Q: What does PBEsol ΔSCF on r²SCAN geometries give for Al on Zn's site next to Li on Zn's site in InGaZnO4 (space group P2/m) (Ga and Zn ordered in rows, charge 0, atom: Li with 5 O at 1.94 to 2.47 Å, part of the defect) (remark: such values missed their lab check, which had only other elements)?
A: The Li 1s XPS chemical shift vs. Li on the Zn site (q = -1) is 0.38 eV.

Task: estimate the HSE06 ΔSCF on r²SCAN geometries result for interstitial Li in zinc-blende GaAs (space group F-43m) (charge +1, atom: Li with 4 As at 2.50 Å and 6 Ga at 2.89 Å, part of the defect) (remark: such values missed their lab check, which had only other elements; one k-point can split like atoms by about 0.3 eV).
Answer: Li 1s XPS chemical shift vs. Li on the Ga site (q = -2) 3.12 eV

Task: estimate the r²SCAN ΔSCF result for C on Si's site next to interstitial Li in alpha-quartz SiO2 (space group P3221) (charge -1, atom: Li with 3 O at 1.74 to 2.32 Å, part of the defect) (remark: such values missed their lab check, which had only other elements).
Answer: Li 1s core-level shift with respect to the lithium interstitial in the +1 charge state -4.29 eV, initial-state contribution to the Li 1s core-level shift relative to interstitial Li in charge state +1 -4.31 eV and final-state contribution to the Li 1s core-level shift relative to interstitial Li in charge state +1 0.02 eV

Task: estimate the r²SCAN ΔSCF result for interstitial lithium next to a germanium substitutional (Li(i)–Ge(Si)) in silicon (Si) (charge +1, atom: Li with 1 Ge at 2.44 Å and 9 Si at 2.45 to 2.76 Å, part of the defect) (remark: such values missed their lab check, which had only other elements; one k-point can split like atoms by about 0.3 eV).
Answer: Li 1s core-level shift with respect to the lithium interstitial in the +1 charge state 0.04 eV, initial-state contribution to the Li 1s core-level shift relative to interstitial Li in charge state +1 0.01 eV and final-state contribution to the Li 1s core-level shift relative to interstitial Li in charge state +1 0.03 eV

Q: What does HSE06 ΔSCF on r²SCAN geometries give for Li on Zn's site next to interstitial H in wurtzite ZnO (space group P63mc) (charge 0, atom: Li with 4 O at 1.87 to 2.28 Å and 3 Zn at 2.61 Å, part of the defect) (remark: such values missed their lab check, which had only other elements)?
A: The Li 1s XPS chemical shift vs. Li on the Zn site (q = -1) is 0.83 eV.